reaction Al(CH3)* → Al* + CH3* on Al-terminated Al3Ta(110) by optB88-vdW//rev-vdW-DF2 (remark: the same calculation in rev-vdW-DF2 missed its lab check) => activation energy from the adsorbed reactant 0.56 eV
diamond cubic Si in Fd-3m, interstitial Tc, charge 0, spin 1/2, about D2d symmetry, nucleus: Si with 4 Si at 2.36 Å, 6.08 Å from the atom with the most spin, mean of 8 alike by DD-PBE0 on HSE06 geometries (remark: sensitive to the k-mesh) => site spin magnetisation (Voronoi-cell integration) 0.005 electrons